Calculated properties

| compound | space group | case | theory | remark | formation energy E_f [eV] |
|---|---|---|---|---|---|
| In₄P₃Sb | R3m, No. 160 | neutral P-site vacancy (V_P) (site 3 of 3), 32-atom supercell, referenced to the pure elements | optB88-vdW | doubtful: it includes the strain energy of another functional's geometry | 1.0 |
| La2Zn2In | P4/mbm | neutral In vacancy, 30-atom cell, from the pure elements | DFT-r2SCAN | - | 2.4 |
| Cr₂Ti₃NbN₆ | P3m1, No. 156 | neutral Ti-site vacancy (V_Ti) (site 3 of 3), 48-atom supercell, referenced to the pure elements | DFT-r2SCAN | - | 3.1 |
| MgCu₂P₂O₈ | C2, No. 5 | neutral O-site vacancy (V_O) (site 2 of 4), 52-atom supercell, referenced to the pure elements | DFT-PBEsol | doubtful | 3.3 |
| MgCd₂ZnS₄ | I-4, No. 82 | neutral Zn on the Cd site (Zn_Cd) (site 2 of 2), 32-atom supercell, referenced to the pure elements | r2SCAN+D4 | doubtful: it includes the strain energy of another functional's geometry | -0.1 |
| Cs₂OsO₂F₄ | C2/m, No. 12 | neutral O-site vacancy (V_O), 36-atom supercell, referenced to the pure elements | r2SCAN+D3(BJ)-ATM | - | 3.4 |
| Fe₇Co | I4/mmm, No. 139 | neutral Fe-site vacancy (V_Fe) (site 1 of 3), Co-rich limit, 32-atom supercell | DFT-r2SCAN | - | 1.7 |
| In7GaP4As4 | Pmm2 | neutral O interstitial, 32-atom cell, from the pure elements | DFT-HSE06 | doubtful: it includes the strain energy of another functional's geometry | -1.2 |